At the rev-vdW-DF2 level, P on O's site in free-standing monolayer BiOCl (remark: not checked against measurements) shows a formation energy when neutral (from black P and O2 gas) of 5.91 eV.

At the r2SCAN+rVV10 level, Sb on B's site beside an adatom of H in free-standing monolayer h-BN (remark: depends on the cell's size; not checked against measurements) shows a formation energy when neutral (from solid Sb, H2 gas and α-B) of 5.06 eV.

According to HSE06, an adatom of Cl on free-standing monolayer SnO (remark: not checked against measurements) has an E^f[D^0] with Cl₂(g) as the reservoir of -0.53 eV.

According to r2SCAN+rVV10, the adjacent Hf_W–O_Se complex in free-standing monolayer 2H-WSe₂ (remark: not checked against measurements) has a formation energy when neutral (from hcp Hf, O2 gas, bcc W and solid Se) of -3.26 eV.

At the rev-vdW-DF2 level, the adsorbed F atom on suspended monolayer GeSe with the puckered, black-phosphorus-like structure (remark: a carrier spreads over the cell; its spin or shape changed in this method; not checked against measurements) shows an E^f[D^0] with F₂(g) as the reservoir of -2.72 eV.

At the HSE06 level, an adatom of Ga on free-standing monolayer 2H-MoS2 (remark: depends on the cell's size; not checked against measurements) shows a neutral defect formation energy relative to bulk Ga of 1.50 eV.

According to HSE06, In adsorbed on free-standing monolayer 1T-ZrS₂ (remark: depends on the cell's size; not checked against measurements) has a neutral defect formation energy relative to bulk In of 0.22 eV.

According to rev-vdW-DF2, Mo-site Bi in free-standing 2H-MoSe₂ single layer (remark: not checked against measurements) has a formation energy when neutral (from solid Bi and bcc Mo) of 5.00 eV.